{"compound": "Si(001)-(2×1):H surface, apart from the reacting sites", "system": "reaction AsH2C(CH3)3(g) → AsHC(CH3)3* + H* (dissociative adsorption; AsHC(CH3)3 goes to the Si atom and H to the Ge atom) at the two atoms of one dimer (bare Si and bare Ge), in-plane supercell area 2.36 nm²", "method": "transition-state theory on ωB97M-V//r2SCAN+rVV10", "remark": "r2SCAN+rVV10 missed its lab check on barriers", "log10 of the rate constant of crossing the barrier in s⁻¹ (from the adsorbed state, 400 °C)": 6.7, "log10 of the rate constant of crossing the barrier in s⁻¹ (from the adsorbed state, 600 °C)": 8.1, "log10 of the rate constant of crossing the barrier in s⁻¹ (from the adsorbed state, 800 °C)": 9.0, "log10 of the rate constant of crossing the barrier in s⁻¹ (from the adsorbed state, 1000 °C)": 9.6}
{"compound": "otherwise clean Si(001)-2×1, strained by −3.0% in its plane", "system": "reaction H* + H* → H2(g) (recombinative desorption) at neighbouring atoms of two dimers in one row (Si-H and Si-H), 2.22 nm² cell", "method": "transition-state theory on HSE06-D3(BJ)//r2SCAN+rVV10", "remark": "r2SCAN+rVV10 missed its lab check on barriers; a state with two lone dangling bonds may have a lower, spin-polarized form", "log10 of the rate constant of crossing the barrier in s⁻¹ (400 °C)": -0.8, "log10 of the rate constant of crossing the barrier in s⁻¹ (600 °C)": 2.4, "log10 of the rate constant of crossing the barrier in s⁻¹ (800 °C)": 4.5, "log10 of the rate constant of crossing the barrier in s⁻¹ (1000 °C)": 5.9}
{"compound": "α-cristobalite SiO2(101) surface with a single-silanol density of 4.9 nm⁻²", "system": "reaction O-SiH(NMe2)2* + N2O → O-Si(NMe2)2(OH)* + N2 (oxidant's insertion; following O-H* + SiH(NMe2)3 → O-SiH(NMe2)2* + HNMe2; the grafted Si is bonded to one O of the surface), in-plane supercell area 1.63 nm²", "method": "transition-state theory on r2SCAN+rVV10", "remark": "not checked against measurements", "log10 of the rate constant of crossing the barrier in s⁻¹ (from the adsorbed state, 300 °C)": -4.7, "log10 of the rate constant of crossing the barrier in s⁻¹ (from the adsorbed state, 400 °C)": -2.1}